formula	symmetry	method	mean atomic volume [Å³/atom]
Tc3Os	P63/mmc	r2SCAN	14.1
Ru4Ir5	R-3m	r2SCAN	13.9